First-principles data

PET-MAD-S 1.6 (machine-learned potential) gives HgCd2SeTe2(11-20) surface [P3m1] (9.0 Å film) a surface energy per unit area of 0.2 J/m^2.
r²SCAN gives chalcopyrite cadmium silicon arsenide(110) surface [I-42d] (6.3 Å film) (remark: doubtful: it includes the strain energy of another functional's geometry) a surface energy per unit area of 0.6 J/m^2.
RPBE+D3 gives B3 aluminum antimonide(110) surface (8.7 Å film) (remark: doubtful: it includes the strain energy of another functional's geometry) a surface energy per unit area of 0.7 J/m^2.
r²SCAN predicts that Ga2NP(11-20) surface [P3m1] (7.0 Å film) (remark: doubtful: it includes the strain energy of another functional's geometry) has a surface energy per unit area of 0.5 J/m^2.
SevenNet-0 (machine-learned potential) predicts that the (101) surface of CuO [P42/mmc] (10.1 Å film) has a surface energy per unit area of 0.6 J/m^2.
GGA-PBE gives the (100) surface of TiVGeSi3 [C2] (8.3 Å film) a surface energy per unit area of 1.7 J/m^2.
GGA-PBEsol gives NbGeSb(100) surface [P4/nmm] (9.2 Å film) a surface energy per unit area of 1.7 J/m^2.
WC gives hexagonal close-packed iridium(10-10) surface (14.3 Å film) (remark: doubtful: it includes the strain energy of another functional's geometry) a surface energy per unit area of 2.6 J/m^2.
GGA-PBEsol gives the (001) face of yttrium niobate (YNbO4) [P2/c] (5.3 Å film) a surface energy per unit area of 0.9 J/m^2.
rev-vdW-DF2 predicts that ScMgSe2I(100) surface [I-4m2] (6.4 Å film) (remark: doubtful: it includes the strain energy of another functional's geometry) has a surface energy per unit area of 0.4 J/m^2.
MACE-MPA-0 (machine-learned potential) gives Hf2MgO5(001) surface [Cmcm] (5.2 Å film) a surface energy per unit area of 1.7 J/m^2.
SevenNet-l3i5 (machine-learned potential) gives the (110) surface of VFeCoAl [F-43m] (5.9 Å film) a surface energy per unit area of 2.1 J/m^2.